Simulation summary

* clean TiN (100) facet, RuO4 adsorbed on a full inhibitor layer of butanethiol (bound by BuSH → C4H9S* + ½ H2; 5.6 per nm²), A = 1.78 nm², P = 10 Pa: transition-state theory on rev-vdW-DF2//r2SCAN+rVV10 (remark: not checked against measurements; the reference layer relaxed to a lower form; with estimated vibrations) common logarithm of the fraction of sites occupied by the intact molecule at equilibrium at 250 °C, disregarding reactions -7.7
* clean Ru(0001), HfCl4 adsorbed on a full inhibitor layer of C6H6 (bound by C6H6 → C6H6*; 2.5 per nm²), less one molecule per cell,, A = 1.57 nm², P = 10 Pa: transition-state theory on rev-vdW-DF2//r2SCAN+rVV10 (remark: not checked against measurements; the inhibitors move aside, over an unknown barrier; with estimated vibrations) common logarithm of the fraction of sites occupied by the intact molecule at equilibrium at 250 °C, disregarding reactions 0.0
* a-Si₃N₄ surface bearing 4.3 NH₂ groups and 4.3 NH groups per nm², diethyl disulfide adsorbed, A = 1.16 nm², P = 10 Pa: transition-state theory on rev-vdW-DF2//r2SCAN+rVV10 (remark: not checked against measurements; one patch of a glass that a learned potential made; the slab has a lower form) common logarithm of the fraction of sites occupied by the intact molecule at equilibrium at 250 °C, disregarding reactions -7.4
* methylated amorphous SiO₂ with 2.8 Si-CH₃/nm² and 1.4 OH/nm² (model of SiOCH), bis(cyclopentadienyl)dimethylhafnium adsorbed, A = 1.45 nm², P = 10 Pa: transition-state theory on optB88-vdW//r2SCAN+rVV10 (remark: not checked against measurements; one patch of a glass that a learned potential made; the slab may have a lower form) common logarithm of the fraction of sites occupied by the intact molecule at equilibrium at 250 °C, disregarding reactions -6.0
* amorphous Al₂O₃ with 7.2 OH/nm², H2O adsorbed on a full inhibitor layer of (dimethylamino)trimethylsilane (bound by SiMe3(NMe2) + H* → SiC3H9* + C2H7N; 2.7 per nm²), A = 1.11 nm², P = 10 Pa: transition-state theory on r2SCAN+rVV10 (remark: this method missed its lab check on layers' densities and losses; one patch of a glass that a learned potential made; the slab has a lower form) common logarithm of the fraction of sites occupied by the intact molecule at equilibrium at 250 °C, disregarding reactions -4.2
* bare Ge(100), with buckled dimers (p(2×2)), SiH3Cl adsorbed, 1.28 nm² cell, gas at 10 Pa: transition-state theory on r2SCAN+rVV10 common logarithm of the fraction of sites occupied by the intact molecule at equilibrium at 250 °C, disregarding reactions -7.4
* amorphous HfO2 with 6.7 OH per nm², C6H6 adsorbed, 1.19 nm² cell, gas at 10 Pa: transition-state theory on HSE06-D3(BJ)//r2SCAN+rVV10 (remark: not checked against measurements; one patch of a glass that a learned potential made) common logarithm of the fraction of sites occupied by the intact molecule at equilibrium at 250 °C, disregarding reactions -3.2
* clean W(110), MoO2Cl2 adsorbed on a full inhibitor layer of butylphosphonic acid (bound by BuPO3H2 → PC4H10O3* + ½ H2; 5.4 per nm²), A = 1.48 nm², P = 10 Pa: transition-state theory on r2SCAN+rVV10 (remark: not checked against measurements; the adsorbed precursor is ionized, so this holds only at about one per cell; with estimated vibrations) common logarithm of the fraction of sites occupied by the intact molecule at equilibrium at 400 °C, disregarding reactions -5.1
* clean Cu(111), (cyclopentadienyl)tris(dimethylamido)hafnium adsorbed on a full inhibitor layer of 1,3-dimethylimidazol-2-ylidene (bound by IMe → C5H7N2* + ½ H2; 3.4 per nm²), A = 1.48 nm², P = 10 Pa: transition-state theory on optB88-vdW//r2SCAN+rVV10 (remark: not checked against measurements; with estimated vibrations) common logarithm of the fraction of sites occupied by the intact molecule at equilibrium at 250 °C, disregarding reactions -6.3
* Si(100)-2×1:H, with a single H on every dimer atom, SiH4 adsorbed, A = 1.18 nm², P = 10 Pa: transition-state theory on rev-vdW-DF2//r2SCAN+rVV10 (remark: not checked against measurements) common logarithm of the fraction of sites occupied by the intact molecule at equilibrium at 250 °C, disregarding reactions -8.3
* clean Mo(110), tetrakis(dimethylamido)hafnium adsorbed on a full inhibitor layer of butanal (bound by butanal → C4H7O* + ½ H2; 5.9 per nm²), A = 1.54 nm², P = 10 Pa: transition-state theory on rev-vdW-DF2//r2SCAN+rVV10 (remark: not checked against measurements; with estimated vibrations) common logarithm of the fraction of sites occupied by the intact molecule at equilibrium at 250 °C, disregarding reactions -11.1
* amorphous WO₃ slab with a surface OH density of 4.1 per nm², modeling the native oxide on tungsten, bis(acetylacetonato)dioxomolybdenum adsorbed, A = 1.46 nm², P = 10 Pa: transition-state theory on HSE06-D3(BJ)//r2SCAN+rVV10 (remark: not checked against measurements; one patch of a glass that a learned potential made) common logarithm of the fraction of sites occupied by the intact molecule at equilibrium at 250 °C, disregarding reactions -2.0
* clean Co(0001), MoF6 adsorbed, A = 0.84 nm², P = 10 Pa: transition-state theory on optB88-vdW//r2SCAN+rVV10 (remark: not checked against measurements) common logarithm of the fraction of sites occupied by the intact molecule at equilibrium at 250 °C, disregarding reactions 0.0
* hydroxylated m-ZrO₂(-111) with 4.5 bridging OH/nm², bis(ethylcyclopentadienyl)ruthenium adsorbed on a full inhibitor layer of trimethoxy(propyl)silane (bound by Si(nPr)(OMe)3 + H* → SiC5H13O2* + CH4O; 2.3 per nm²), A = 1.33 nm², P = 10 Pa: transition-state theory on rev-vdW-DF2//r2SCAN+rVV10 (remark: not checked against measurements; with estimated vibrations) common logarithm of the fraction of sites occupied by the intact molecule at equilibrium at 250 °C, disregarding reactions -9.7
* amorphous Ta₂O₅ with 4.7 OH/nm², bis(ethylcyclopentadienyl)ruthenium adsorbed on a full inhibitor layer of bis(dimethylamino)dimethylsilane (bound by SiMe2(NMe2)2 + H* → SiC4H12N* + C2H7N; 3.1 per nm²), A = 1.27 nm², P = 10 Pa: transition-state theory on r2SCAN+rVV10 (remark: not checked against measurements; one patch of a glass that a learned potential made; the slab has a lower form; with estimated vibrations) common logarithm of the fraction of sites occupied by the intact molecule at equilibrium at 250 °C, disregarding reactions -9.1
* 4H-SiC(0001) surface with one OH group bonded to each topmost Si, (dimethylamino)trimethylsilane adsorbed, A = 0.98 nm², P = 10 Pa: transition-state theory on HSE06-D3(BJ)//r2SCAN+rVV10 (remark: not checked against measurements; on the hexagonally stacked one of this polytype's two terraces) common logarithm of the fraction of sites occupied by the intact molecule at equilibrium at 250 °C, disregarding reactions -8.5